Simulation summary

compound & functional & remark & result \\
\hline
Ca$_3$SnO (110) [Pm$\bar{3}$m]/AlSb (110) [F$\bar{4}$3m] & r2SCAN+rVV10 with HSE06 band edges & - & band offset VBM(Ca$_3$SnO) − VBM(AlSb) 0.707 eV; band offset CBM(Ca$_3$SnO) − CBM(AlSb) -0.607 eV \\
Yb (110) [Fm$\bar{3}$m]/BP (110) [F$\bar{4}$3m] interface, coincidence cell 3 & r2SCAN+rVV10 with HSE06 band edges & this method failed a lab check: a barrier's change between two metals on one substrate & electron injection barrier 1.23 eV; hole injection barrier 0.724 eV \\